- CaPb₃ [Pm3̄m]: r²SCAN mean Bader charge (Ca) 1.34 e, mean Bader charge (Pb) -0.45 e
- Rh5PdPt6 [Immm]: r²SCAN mean Bader charge (Rh) 0.21 e, mean Bader charge (Pd) 0.08 e, mean Bader charge (Pt) -0.19 e
- La₃MgPt [C2/m]: r²SCAN mean Bader charge (La) 0.91 e, mean Bader charge (Mg) -0.74 e, mean Bader charge (Pt) -1.98 e
- CaYB [Cmcm]: r²SCAN mean Bader charge (B) -1.26 e